{"compound": "Pb3Ge2S3Se2", "space_group": "R3m", "method": "HSE06", "remark": "doubtful: the cells may differ in a second way, such as a distortion that only some of them made, so their differences needn't come from the stated change", "theoretical band gap [eV]": 0.87}